* Zn<sub>4</sub>Hg<sub>4</sub>S<sub>3</sub>Te<sub>5</sub> (P3m1), +1.2% uniaxial strain along [1-100]: DFT-PBEsol strain energy 0.427 meV atom⁻¹, uniaxial normal stress (compression negative) 0.475 GPa
* Cd<sub>4</sub>CsP<sub>3</sub> (R-3m): PBE0 computed E<sub>g</sub> 1.23 eV
* Eu3Pd6Sn5 (Pmmn): PBE+U magnetization M 1.52 μB per atom
* SbNbO<sub>4</sub> (Cmmm), at 8 GPa: PET-OMat-S (machine-learned potential) (remark: without LO-TO splitting) highest Γ-point phonon frequency 623 1/cm